First-principles data

According to B3LYP-D4/C-PCM with 12 explicit outer waters, the aqueous species Rh(NO3)(H2O)5²⁺ (octahedral, singlet, ligand bound by 1 O; ligand, in any protonation state: nitrate) has a Rh–O(ligand) distance (mean) of 2.043 Å, an average Rh–O_w bond distance of 2.045 Å, a number of H-bonds donated to outer-shell waters of 9 and a number of hydrogen bonds accepted from outer-sphere water molecules of 3.